Calculated properties

* AlN, C–C complex (C_{N}–C_{N}), charge -1, spin 1/2, about Cs symmetry, nucleus: Al with 3 N at 1.90 to 1.91 Å and 1 C at 1.91 Å, 3.63 Å from the atom with the most spin, mean of 2 alike: HSE06 hybrid DFT (remark: the isotropic part lacks core polarization) principal ²⁷Al hyperfine coupling of smallest magnitude -15.1 MHz, intermediate-magnitude principal value of the ²⁷Al hyperfine tensor -16.8 MHz, largest-magnitude principal value of the ²⁷Al hyperfine tensor -17.3 MHz